Simulation summary

crystal	system	functional	remark	result
CHCHCHCHC* → CCHCHCHC* + H* on Al/Ru-terminated RuAl(110)	-	r2SCAN+rVV10//rev-vdW-DF2	the same calculation in rev-vdW-DF2 missed its lab check; the slab's lower magnetic state isn't used	activation barrier from the adsorbed reactant 0.01 eV
cyclo[CCHCHCHCHCH]* + * → cyclo[CCCHCHCHCH]* + H* on Ti5Si3(0001) (Si/Ti-terminated)	-	RPBE//rev-vdW-DF2	the program warned about an electronic state	activation barrier from the adsorbed reactant 0.70 eV
*PtF5 → *PtF4 + *F over Pt(111)	-	optB88-vdW//rev-vdW-DF2	the same calculation in rev-vdW-DF2 missed its lab check	activation barrier from the adsorbed reactant 0.52 eV
dissociation of adsorbed Co(CH2CHCH2) into Co* and CH2CHCH2* on Co/Si-terminated CoSi2(110)	-	optB88-vdW//rev-vdW-DF2	the same calculation in rev-vdW-DF2 missed its lab check	activation barrier from the adsorbed reactant 0.54 eV
CH3CH(CH3)OH(ads) → CH3CH(CH3)O(ads) + H(ads) on Ru(0001) at a CO precoverage of 9.8 nm⁻²	slab cell with a surface area of 1.02 nm²	rev-vdW-DF2	this method missed its lab check on clean surfaces' barriers; the barrier may be too high, as the path starts above the reactants' lowest state	activation barrier from the adsorbed reactant 1.01 eV; energy of the transition state less that on the clean surface, both relative to the gas 0.18 eV
the reaction SiH2I2* → SiHI2* + H* on Ni/Si-terminated NiSi(111) precovered with 1.9 acac per nm²	1.54 nm² cell, acac: acetylacetonate	rev-vdW-DF2	this method missed its lab check on clean surfaces' barriers; a lower path may have been missed; the saddle is mainly another motion than the bond's breaking	activation barrier from the adsorbed reactant 0.13 eV; reverse activation barrier from the separately adsorbed products 1.22 eV; energy of the transition state relative to the gas-phase reactant -0.51 eV
dissociation of adsorbed Ir(CO) into adsorbed Ir and adsorbed CO on Si-terminated IrSi(011) (axes b < a < c) precovered with 15.3 Si atoms/nm²	slab cell with a surface area of 1.57 nm²	rev-vdW-DF2	this method missed its lab check on clean surfaces' barriers; the surface itself rearranges; the layer rearranges into a lower form than its reference; an adsorbed state may be short-lived; the barrier may be far too high, as the path may not begin at the reactant's lowest pose; the layer is metastable; only an estimate, as no saddle converged	activation barrier from the adsorbed reactant 0.49 eV
reaction Sc(Me-amd)3* → Sc(CH3NC(CH3)NCH2)(Me-amd)2* + H* on Al/Sc-terminated Al3Sc(111) precovered with 6.9 H per nm²	2.03 nm² cell, Me-amd: N,N'-dimethylacetamidinate	rev-vdW-DF2	this method missed its lab check on clean surfaces' barriers; the layer rearranges into a higher form than its reference, and a lower one may exist; the search may have missed a lower arrangement of the layer	activation barrier from the adsorbed reactant 1.16 eV; energy of the transition state relative to the gas-phase reactant -0.83 eV
reaction AlH2(acac)* → AlH(acac)* + H* on Al-terminated Ni2Al3(10-11)	acac: acetylacetonate	rev-vdW-DF2	this method missed its lab check; a bond is so stretched that an adsorbate may be little more than its pieces	activation barrier from the adsorbed reactant 0.41 eV
reaction Al(EtCp)Cl2* → Al(EtCp)Cl* + Cl* on Al-terminated NiAl(100)	-	RPBE//rev-vdW-DF2	an adsorbate's ring lies on the surface, and has nearly left its metal	activation barrier from the adsorbed reactant 0.39 eV
the reaction AlH(N(CH3)3)* → Al(N(CH3)3)* + H* on Al/Cu-terminated η2-CuAl(001) (axes b < c < a)	-	r2SCAN+rVV10//rev-vdW-DF2	the same calculation in rev-vdW-DF2 missed its lab check	activation barrier from the adsorbed reactant 0.78 eV
reaction Al(N(CH3)2)3* → Al(N(CH3)2)2* + N(CH3)2* on Al-terminated θ-CuAl2(001) precovered with 21.9 Cu per nm²	slab cell with a surface area of 1.83 nm²	r2SCAN+rVV10//rev-vdW-DF2	the same calculation in rev-vdW-DF2 missed its lab check on clean surfaces' barriers; the surface itself rearranges; the layer has a lower arrangement that the search missed; the layer rearranges into a lower form than its reference; the layer is metastable	activation barrier from the adsorbed reactant 0.69 eV